Computed values

With rVV10, we obtain for Sn2S2SeTe [P3m1] a density of electronic states g(E) within roughly 0.2 eV on either side of the Fermi level of 0.273 states/eV per atom, a shear modulus (VRH average) of 13.87 GPa, a VRH Young's modulus of 36.68 GPa, an elastic stiffness constant C<sub>11</sub> of 76.75 GPa, an elastic stiffness constant C<sub>12</sub> of 39.52 GPa and an elastic stiffness constant C<sub>13</sub> of 20.03 GPa.
With r2SCAN+D3(BJ), we obtain for Ga4Se3S2 [C2/m] an average volume per atom of 19.9 Å3/atom.
Calculations on orthorhombic PbSi<sub>3</sub>CGe<sub>3</sub> [Pmm2, No. 25] (+2.4% biaxial strain in the (100) plane) with DFT (PBEsol) yield an average volume per atom of 21.0 Å3/atom.
Calculations on Sn3Ge2Se10 [P-3m1] with rVV10 yield a cell parameter a of 3.906 Å, a theoretical density of 5.625 g/cm^3 and an average nearest-neighbor distance of 2.747 Å.
Calculations on trigonal SrGe<sub>2</sub>Te<sub>3</sub> [P-3m1, No. 164] with DFT (PBEsol) (remark: without LO-TO splitting) yield a top zone-centre optical mode of 164 1/cm.
With PET-MAD-S 1.6 (machine-learned potential), we obtain for rock-salt GaSb an average volume per atom of 23.6 Å3/atom.
Calculations on monoclinic TiP<sub>4</sub> [C2/m, No. 12] (on the lattice of VP4) with DFT (PBEsol) yield an electron-phonon coupling strength λ of 0.319 and a mean free path l<sub>e</sub> of conduction electrons at 300 K of 10.14 nm.
Calculations on monoclinic CsKBe<sub>2</sub>Br<sub>6</sub> [Cm, No. 8] with DFT (r2SCAN) yield a reciprocal of the direction-averaged inverse hole effective mass of 2.003 m₀, a maximum phonon frequency at Γ (simulation cell) of 541.1 1/cm and an energy relative to the composition-weighted average of CsBeBr<sub>3</sub> and KBeBr<sub>3</sub> in their Cmc21 forms of 2.099 meV atom⁻¹.
With DFT (LDA), we obtain for trigonal TaNbS<sub>2</sub> [P-31m, No. 162] an average volume per atom of 14.7 Å3/atom.
Calculations on Au3In [Pmmn] with rMS-RPBEl yield a density of electronic states g(E) within roughly 0.2 eV on either side of the Fermi level of 0.301 states/eV per atom.
With N12, we obtain for rhombohedral Ba<sub>2</sub>AuO<sub>2</sub>Cl [R-3m, No. 166] (remark: doubtful: it includes the strain energy of another functional's geometry) a formation energy per atom of -2.03 eV atom⁻¹.
Calculations on rhombohedral Pt<sub>6</sub>SnPb<sub>5</sub> [R32, No. 155] with OFR2 yield an average volume per atom of 21.6 Å3/atom.
Calculations on hexagonal Zr<sub>2</sub>WN [P6<sub>3</sub>/mmc, No. 194] with DFT (r2SCAN) yield a density of electronic states g(E) within roughly 0.2 eV on either side of the Fermi level of 0.701 states/eV per atom.
With SevenNet-l3i5 (machine-learned potential), we obtain for monoclinic Pb<sub>4</sub>ZnCuO<sub>6</sub> [C2/m, No. 12] (on the lattice of Ba4ZnCuO6) a lowest optical phonon frequency at Γ (imaginary shown as negative) of -182.5 1/cm.
Calculations on orthorhombic Hg<sub>2</sub>Al [Cmmm, No. 65] with SCAN+rVV10 (remark: doubtful: it relaxed to a cell whose proportions differ from the given one's by over 8%) yield a formation energy per atom of 0.12 eV atom⁻¹.
With vdW-DF3-opt1, we obtain for tetragonal Y<sub>2</sub>ScInN<sub>4</sub> [P4/mmm, No. 123] a formation energy per atom of -1.46 eV atom⁻¹.
Calculations on tetragonal Y<sub>2</sub>GaAlC [P4/mmm, No. 123] with hybrid DFT (HSE06) yield a calculated energy gap of 0.00 eV.
With r2SCAN+rVV10, we obtain for FeAuF6 [R-3] (+1.6% biaxial strain in the (10-10) plane, other dimensions held) a net spin moment of 0.38 μ_B/atom.
Calculations on monoclinic ZnCd<sub>2</sub>O<sub>3</sub> [Cc, No. 9] with TM yield a calculated energy gap of 0.00 eV.
Calculations on tetragonal CsCd<sub>4</sub>P<sub>2</sub>As [P4/mmm, No. 123] (on the lattice of CsMg4P2As) with DFT (r2SCAN) yield a calculated energy gap of 0.84 eV.
With DD-r2SCANH, we obtain for rhombohedral BSe [R3m, No. 160] a calculated smallest valence-to-conduction band gap at the same k-point of 4.158 eV.
With TASK, we obtain for tetragonal YSc<sub>2</sub>InN<sub>4</sub> [I4/mmm, No. 139] (+1% uniaxial strain along [110]) a calculated smallest valence-to-conduction band gap at the same k-point of 1.512 eV.
With DFT (r2SCAN), we obtain for orthorhombic IrCu<sub>3</sub> [Pmmm, No. 47] (on the lattice of IrRh3) an average nearest-neighbor distance of 2.677 Å and a mean distance between the copper site and the 12 closest atoms of 2.696 Å.
Calculations on Sb3AsNb4O16 [P1] with r2SCAN+D3(BJ) (remark: doubtful) yield a m<sub>e</sub>* of 1.96 m₀.
With DFT (r2SCAN), we obtain for trigonal Na<sub>2</sub>Ta<sub>2</sub>SeS<sub>3</sub> [P3m1, No. 156] an average volume per atom of 18.3 Å3/atom.
Calculations on monoclinic HfZrS<sub>4</sub> [P2/m, No. 10] (-2% uniaxial strain along [010]) with HSE06+D3 yield an average volume per atom of 22.9 Å3/atom.
With WC, we obtain for tetragonal Na<sub>2</sub>InGaSe<sub>4</sub> [I-4, No. 82] a formation energy per atom of -0.84 eV atom⁻¹.
Calculations on monoclinic CaN<sub>6</sub> [P2<sub>1</sub>/m, No. 11] with DFT (r2SCAN) yield a reciprocal of the direction-averaged inverse hole effective mass of 3.520 m₀ and a maximum phonon frequency at Γ (simulation cell) of 2260 1/cm.
With DFT (r2SCAN), we obtain for tetragonal LiZnAsO<sub>4</sub> [I-4, No. 82] a formation energy per atom of -1.74 eV atom⁻¹.
Calculations on monoclinic La<sub>2</sub>AgF<sub>8</sub> [C2/m, No. 12] with DFT (PBEsol) yield a density of electronic states g(E) within roughly 0.4 eV on either side of the Fermi level of 0.245 states/eV per atom, a shear modulus (VRH average) of 18.93 GPa, a VRH Young's modulus of 48.46 GPa, a ν<sub>H</sub> of 0.280, a longitudinal wave velocity of the polycrystalline aggregate of 3.570 km/s and a transverse acoustic velocity v<sub>T</sub> in polycrystalline form of 1.974 km/s.
With PET-MAD-S 1.6 (machine-learned potential), we obtain for tetragonal CuGaSn [P4/nmm, No. 129] a formation energy per atom of 0.03 eV atom⁻¹.
With rVV10+SOC, we obtain for tetragonal PtCu<sub>2</sub>Al [P4/mmm, No. 123] (remark: doubtful: it includes the strain energy of another functional's geometry) a formation energy per atom of -0.41 eV atom⁻¹.